Computed values

Formula; Symmetry; System; Theory; Remark; Net magnetic moment [μB per atom]; observed
Cr5Al6; Immm; -; r2SCAN-L; not the ground state; 1.18; -
FeCoNi(001) slab; Pnma; film thickness 14.9 Å; HISS; -; 1.93; -
MnCo2Pt5; Fmm2; -; MGGAC; -; 1.24; -
M-type gadolinium tantalate(110) slab; -; film thickness 4.8 Å; N12; -; 1.17; -
Mn2Ga2Se5; P-3m1; freestanding sheet, number of layers: 1; r2SCAN+SOC; not the ground state; 1.11; -
copper(II) tantalate(100) slab; P-1; film thickness 7.3 Å; HSEsol; not the ground state; 0.11; -
HfVO4; C2/m; (100) surface, 6.0 Å film; PBEsol; -; 0.17; -
cotunnite-type manganese difluoride(001) slab; -; film thickness 3.4 Å; r2SCAN; not the ground state; 1.67; -
β-thulium disilicate(110) slab; -; film thickness 5.3 Å; PBEsol; not the ground state; 0.36; -
Zr2VN3; Immm; -; PBEsol; -; 0.19; -
CrAl12; Im-3; (001) surface, 7.5 Å film; LDA; -; 0.06; -
Pt4NiAg; P4/mmm; -; HISS; -; 0.32; -
Co4Ni5; I4/mmm; (001) surface, 3.5 Å film; r2SCAN; -; 1.36; -
hcp Co; P63/mmc; (0001) surface, 17.9 Å film; LDA (VWN); -; 1.57; -
CoCu3Al; I4mm; -; HSE06; -; 0.42; -
MnCo3Al2; P4/mmm; (101) surface, 10.7 Å film; r2SCAN; doubtful: the cell isn't fully relaxed; 1.00; -
Fe7Ir(100) slab; I4/mmm; film thickness 10.1 Å; r2SCAN+rVV10; -; 2.57; -
FePt4Ni4(100) slab; I4/mmm; film thickness 7.8 Å; PBEsol; -; 0.77; -
BaSr2FeO5; Immm; -; PBEsol; -; 0.31; -
FePt2Zn(110) slab; P4/mmm; film thickness 5.9 Å; rVV10+SOC; -; 0.87; -
Fe6Co5Ni(10-10) slab; P-3m1; film thickness 3.4 Å; r2SCAN; -; 2.40; -
double perovskite In2MnNiO6(010) slab; -; film thickness 10.6 Å; HSEsol; -; 0.50; -
CrGa2S4; P-3m1; -; r2SCAN+rVV10; -; 0.55; -
Sr2Ni3; P-3m1; (10-10) surface, 7.0 Å film; HSE03; -; 0.41; -
Zr2CoGa3(10-10) slab; P63/mmc; film thickness 4.5 Å; HSE06; -; 0.45; -
NbMnCoGa(110) slab; F-43m; film thickness 4.2 Å; HSE06; -; 1.00; -
AcCuF6; R-3m; (11-20) surface, 7.1 Å film; HSE06; -; 0.25; -
MoRhCo2(11-20) slab; P3m1; film thickness 5.3 Å; SOGGA; -; 0.89; -
EuPdP(11-20) slab; P63/mmc; film thickness 8.2 Å; r2SCAN; -; 2.18; -
Fe2Pt2PdNi2; C2/m; (001) surface, 11.7 Å film; rMS-RPBEl; -; 1.31; -
Mn3Fe3Sn2; Pm; -; PBEsol; -; 1.39; -
L21 MnPd2Sn; -; -; r2SCAN; -; 1.09; saturation moment per atom 1.05 μB